Within DD-PBE0, one N atom replacing one O atom in amorphous Ga-Zn oxide (Ga:Zn atomic ratio 2:1) (O site, d(O–Ga) = 1.82, 1.95 Å and d(O–Zn) = 1.98 Å in the pristine structure, EF = E_CBM, chemical potentials from ½N2 and ½O2) (remark: a learned potential made the glass; not checked against measurements, and a related check on crystals missed; a single hole may be bound too weakly; one site in one model) is found to have an E_form, charge state 0 of 4.33 eV.
Within RPBE//rev-vdW-DF2, the reaction MoO2(acac)2* → MoO2(acac)* + acac* on Mo(321) precovered with 1.2 acac per nm² (1.67 nm² cell, acac: acetylacetonate) (remark: the barrier may be far too high, as the path may not begin at the reactant's lowest pose; DFT didn't follow the whole path; the top lies below the separated reactants or products) is found to have a forward activation barrier from the adsorbed reactant of -0.22 eV and a transition-state energy relative to the gas-phase reactant of -2.46 eV.
An O atom (bonded to 3 Ga; 2.67 Å from the defect) at an O vacancy holding two H (charge 0; as two H on metals; the missing O was bonded to 2 In and 2 Ga; nearest metals Ga at 2.0 Å, Ga at 2.0 Å, In at 2.6 Å, In at 2.6 Å and Ga at 3.5 Å) in amorphous In-Ga oxide (In:Ga = 2:1) was studied in r2SCAN meta-GGA (remark: not checked against measurements; a learned potential made the glass; with the core hole its sign may differ), where its O 1s binding energy shift without final-state effects, relative to the O average in the defect-free film equals 0.24 eV and its initial-state O 1s core-level binding energy shift relative to the same atom in the defect-free structure equals -0.18 eV.
A Zn atom (bonded to 3 O and 1 H; to 4 O without the defect; 1.80 Å from the defect) at an O vacancy holding two H (charge 0; as two H on metals; the missing O was bonded to 1 In and 3 Zn; nearest metals Zn at 1.9 Å, Zn at 2.0 Å, In at 2.1 Å, Zn at 2.7 Å and Zn at 2.9 Å) in amorphous indium-zinc oxide (1:2 In:Zn) was studied in r2SCAN meta-GGA (remark: such values missed their lab check; a learned potential made the glass), where its ⁶⁷Zn quadrupole coupling constant (C_Q) equals -28.3 MHz and its quadrupole asymmetry parameter η equals 0.42.
Within PBE0-D3(BJ)/SMD//B3LYP-D4 with 12 explicit outer waters, the aqueous half-reaction [TiOCl3(H2O)2]⁻ + H⁺ + e⁻ → [TiCl3(OH)(H2O)2]⁻ (remark: the method's mean absolute error on like measurements is 0.19 V) is found to have a standard-state reduction potential referenced to SHE of 0.14 V.
the clean α-MoO3(010) surface with an adsorbed W_6 cluster (unreacted with the surface) was studied in rev-vdW-DF2 (remark: the same calculation in r2SCAN+rVV10 missed its lab check; may include a change of the surface itself; an atom lies within the surface; rests on an intact structure that is metastable against reacting with the surface; the flat form may be barely stable, or a saddle; the flat form isn't level), where its E_upright/heaped − E_flat equals -1.15 eV.
Within HISS, a substitutional technetium impurity at the silicon site in β-trisilicon tetranitride (total magnetic moment 1 μB for q = +2 and 2 μB for q = +1) (remark: such barriers missed their lab check, and real ones can be far lower) is found to have a classical activation energy for hole capture at charge +1, from the CC diagram of 0.06 eV and a nonradiative hole capture barrier in the Marcus approximation, charge state +1 before capture of 0.06 eV.
He trapped at a vacancy of Ir in IrAl (space group Pm-3m, #221) was studied in r2SCAN meta-GGA (remark: not checked against measurements; the real crystal is probably full of vacancies, unlike this ideal one), where its log₁₀ cv for 50% He trapping at 100 °C (cv in vacancies per host atom) equals -58.1, its log₁₀ cv for 50% He trapping at 400 °C (cv in vacancies per host atom) equals -32.0 and its log₁₀ cv for 50% He trapping at 800 °C (cv in vacancies per host atom) equals -19.9.
Si-Si scission by OH⁻(aq) (Si model cluster: Si(SiH3)2(OH)-SiH3) (no further explicit waters, etchant at 1 mol/L, associative path) was studied in ωB97M-V/SMD//B3LYP-D4 (remark: this method missed its lab check; with so few waters the separated reactants lie too high, so the etchant seems too reactive), where its G_rel of the product complex (25 °C, reference: infinitely separated reactants) equals -127.4 kJ/mol.
Within DD-r2SCAN, Cu on Ti's site in anatase TiO2 (space group I41/amd) (net spin 4 μB at charge +1 and 3 μB at charge 0) (remark: the same atoms are lower as another defect; the host itself traps this carrier about as well) is found to have an ε(+1/0) − Ev of 0.99 eV and an Ec − ε(+1/0) of 2.98 eV.
Within GGA-PBEsol, the (112)[1-10] symmetric tilt grain boundary in C11b MoSi2 (normal tension at 0 K with lateral dimensions held fixed, 42-site periodic bicrystal 4.5 Å wide at its narrowest, boundaries 14 Å apart) (remark: not checked against measurements) is found to have a change of theoretical tensile strength versus perfect crystal, same pulling direction, smallest cell of -26.1 %.
An O atom (bonded to 3 In at 2.06 to 2.18 Å) in amorphous form of In2O3 (melt-quench model no. 5, without defects) was studied in HSE06 on r2SCAN geometries (remark: such values missed their lab check; a learned potential made the glass), where its ¹⁷O QCC (C_Q) equals 4.37 MHz.
A vacancy on the gallium sublattice paired with a substitutional tungsten impurity at the indium site in indium gallium zinc oxide (space group P2/m, #10) (cation-ordered model, 6-fold O-coordinated In site, mean neighbour distance 2.19 Å, spin moment 1 μB at charge +1 and 0 μB at charge 0, higher-energy local minimum at charge +1) was studied in r2SCAN meta-GGA (remark: the same atoms are lower as another defect; such values missed their lab check), where its luminescence band width at 0 K for capture of an electron by the defect with charge +1 equals 0.37 eV.
The band of the bend of SiH bonded to three Si (4 modes per cell) beside the reacting site before the step SiHCl3(g) → SiHCl2* + Cl* (at two bonded surface atoms (bare Ge and bare Ge)) on otherwise H-passivated (110) surface of Si (simulation cell of 1.3 nm²) was studied in r2SCAN+rVV10, where its intensity-weighted harmonic frequency ΣI_iω_i/ΣI_i equals 623 1/cm and its harmonic frequency with H replaced by D equals 465 1/cm.
the dissociation of adsorbed RhH(PF3)4 to adsorbed RhH(PF3)3 and PF3 on the Rh(111) surface with NH preadsorbed at a coverage of 5.7 nm⁻² (A = 1.57 nm²) was studied in harmonic transition-state theory on rev-vdW-DF2 (remark: this method missed its lab check on clean surfaces' barriers; any barrier to entering the layer is left out; may be too fast, as any rise to the separated fragments isn't counted), where its log10 of the reactive sticking probability at 300 °C, assuming no blocking by the layer equals -0.4.
Cl on O's site next to F on O's site in monoclinic ZrO2 (space group P21/c) (charge +1, spin 1/2, on the O site with 3 Zr at a mean 2.09 Å and the O site with 3 Zr at a mean 2.09 Å, about C1 symmetry, nucleus: Zr with 7 O at 2.05 to 2.28 Å, 3.18 Å from the atom with the most spin) was studied in HSE06 hybrid DFT (remark: hardly checked against measurements for such a metal; much of the isotropic part may be the PAW potential's error; the isotropic part is numerically unsure by about 3 MHz; the orbital term is left out, and may be large; the isotropic part lacks core polarization), where its ⁹¹Zr isotropic hyperfine coupling constant equals 19.8 MHz.
Within r2SCAN meta-GGA, single hydrogen atom at an oxygen vacancy site in amorphous In-Si-Zn oxide, cation ratio In:Si:Zn = 3:1:2 (12 electron-trapping sites sampled, Fermi level at the CBM) (remark: a learned potential made the glass; not checked against measurements) is found to have a fraction of sites with stable charge state +1 of 100 %.
I trapped at a vacancy of C in tantalum(IV) carbide (space group Fm-3m, #225) (iodine with 6 Ta and 12 C in its coordination shell) was studied in r2SCAN meta-GGA (remark: not checked against measurements; the small cell strains the interstitial, raising its energy; the small cell strains the trapped impurity, raising its energy), where its binding energy Eb between the vacancy and the I interstitial (zero-point vibrations omitted, positive if binding is favourable) equals 5.33 eV and its ZPE-corrected binding energy of interstitial iodine to the vacancy (positive for attraction) equals 5.33 eV.
SiCl4 on Ni/Si-terminated NiSi(111) with preadsorbed acac (1.9 nm⁻²) (1.54 nm² cell, acac: acetylacetonate) was studied in optB88-vdW//rev-vdW-DF2 (remark: the same calculation in rev-vdW-DF2 missed its lab check on clean surfaces; the clean surface's cell may differ in width), where its adsorption energy relative to that on the clean surface (positive = destabilized) equals -0.17 eV.
A substitutional zirconium impurity at the hafnium site paired with a substitutional scandium impurity at the hafnium site in monoclinic hafnium(IV) oxide (charge -1, atom: O with 1 Zr at 2.02 Å, 1 Sc at 2.07 Å and 1 Hf at 2.10 Å, 2.0 Å from the defect) was studied in r2SCAN meta-GGA, where its net Bader charge on O in the ground state equals -1.29 e and its defect-induced change in the Bader charge on oxygen equals 0.00 e.
the second transition state in the aqueous cleavage of the Si-Si bond of SiH(OSiH3)2-SiH3 (a cluster model of silicon's native oxide) by HF with H3O⁺ (3 further explicit waters, etchant at 1 mol/L, its parts already together, associative path; at this point: Si-Si breaks and H transfer) was studied in B3LYP-D4/C-PCM, where its Si-Si bond distance (bond to the leaving group) equals 3.250 angstrom and its magnitude of the unstable-mode frequency equals 188 1/cm.
α-phase Ga2O3 (R-3c) where W occupies 1.56% of the Ga sites, dopant density 6.5 × 10²⁰ cm⁻³ (neutral dopants arranged periodically, fixed undoped r2SCAN cell, without spin-orbit interaction) was studied in r2SCAN meta-GGA (remark: not checked against measurements; one dopant per cell can't show mixed charge states), where its number of free charge carriers in the host bands per impurity atom equals 0.00.
Within HSE06 hybrid DFT, a substitutional zinc impurity at the gallium site paired with a substitutional chlorine impurity at the oxygen site in monoclinic gallium sesquioxide (most stable geometry for each charge state) (remark: the supercell may bias an open shell's anisotropy; not checked against measurements) is found to have a lowest principal value of the elastic dipole tensor for q = +1, EF = E_VBM (positive = expansive) of 12.6 eV, a middle eigenvalue of the elastic dipole tensor, charge state +1, EF at the valence band maximum (positive for lattice expansion) of 15.3 eV and a largest elastic dipole eigenvalue at charge +1, Fermi energy at the valence-band maximum (positive if the lattice expands) of 16.5 eV.
Within RPBE, Zn at the coincidence-lattice interface between Rh(111) and Si-terminated 3C-SiC(111) (A = 0.75 nm² per solute, coincidence lattice of 4:3 surface meshes, azimuthal rotation 30°, SiC strained by 0.7% and 0.7%) (remark: the same calculation in r2SCAN missed its lab check; an idealized interface, with no sites tried inside the SiC; the conductor would break within itself first) is found to have a Rice-Wang embrittlement energy per solute atom, signed negative for embrittlers and positive for cohesion enhancers, solute ending up on the Rh fracture surface of -0.40 eV.
gaseous HfF4(PH3) (name: tetrafluoro(phosphine)hafnium) was studied in binary-encounter-Bethe (BEB) theory on G0W0 levels//ωB97X-D3(BJ) (remark: not checked against measurements), where its total EI cross section (100 eV) equals 12.6 Å², its total EI cross section (200 eV) equals 11.0 Å², its total EI cross section (500 eV) equals 7.00 Å² and its total EI cross section (1000 eV) equals 4.39 Å².
Within r2SCAN meta-GGA, cubic ZnS (F-43m) with Br at 6.25% of the S positions and a dopant density of 1.6 × 10²¹ /cm³ (neutral dopants arranged periodically, fixed undoped r2SCAN cell, without spin-orbit interaction) (remark: the same calculation in HSE06 missed its lab check; the Fermi level is uncertain; the sampled k-points may miss some valleys) is found to have an εF − εv of 3.858 eV and an absorption-edge blueshift of 1.298 eV.
Within LAK with a full core hole on r2SCAN geometries, an O atom (neighbours Ga at 1.94 Å (which has 5 O), In at 2.17 Å (6 O), In at 2.26 Å (5 O), In at 2.26 Å (5 O)) in amorphous indium-gallium oxide (3:1 In:Ga) (pristine, quenched model 8, 1 eV broadening, energies calibrated against the measured ZnO peak) (remark: not checked against measurements; a learned potential made the glass) is found to have an O K-edge absorption cross section at the 1st of 4 peaks of 1.07 Mb, a peak absorption cross section at the oxygen K edge (2nd peak out of 4) of 0.71 Mb, a maximum cross-section of the 3rd of 4 peaks in the O K-edge absorption spectrum of 0.69 Mb and a σ_peak (O K-edge, peak 4 of 4) of 0.43 Mb.
A substitutional zinc impurity at the nitrogen site in Ti2CN (space group I4_1/amd, #141) (chemically ordered alloy) was studied in r2SCAN meta-GGA, where its Zn Bader charge equals -0.69 e, its local magnetic moment on Zn equals 0 μB, its trace of the relaxation volume tensor equals 12.0 Å3, its shortest Zn-Ti interatomic distance equals 2.34 angstrom and its shortest Zn-C interatomic distance equals 3.03 angstrom.
Within r2SCAN+rVV10, the reaction CH3* + H* → CH4(g) (recombinative desorption) at two bonded surface atoms (Ga-CH3 and N-H) on otherwise clean GaN(10-10), one Mg in the nearest like top site (not bonded to the site) (surface supercell of 1.32 nm²) (remark: not checked against measurements) is found to have a reaction energy including product desorption of 1.48 eV, a ΔEr to the adsorbed product state, prior to desorption of 1.23 eV and an energy of desorption of the gaseous product of 0.25 eV.
Within PBE0-D3(BJ)//ωB97X-D3(BJ), the reactant complex of the gas-phase oxidative addition MoHCp(CO)2 + HI → MoH2CpI(CO)2 (singlet) (remark: not checked against measurements) is found to have an enthalpy relative to the separated reactants at 298 K of -88.4 kJ/mol.
Within r2SCAN+rVV10, an O atom (in a molecule with no bond to the surface; bonded to C; one of 3 alike) of intact adsorbed tricarbonyl(1,3-cyclohexadiene)ruthenium on surface-hydroxylated (0001) α-Al2O3 (areal density of bridging OH = 15.3 nm⁻²) (adsorbate coverage of 0.73 per nm²) is found to have an oxygen–carbon bond length of 1.15 angstrom and a vertical distance above the highest heavy atom of the adsorbate-free surface of 2.8 angstrom.
Within G0W0@ωB97X-D3(BJ)//ωB97X-D3(BJ), gaseous MoSCl (name: chlorosulfidomolybdenum) (remark: not checked against measurements) is found to have a binding energy of the occupied level numbered 13 from the HOMO, degenerate sets counted once of 20.8 eV and a binding energy of the occupied level numbered 14 from the HOMO, degenerate sets counted once of 24.5 eV.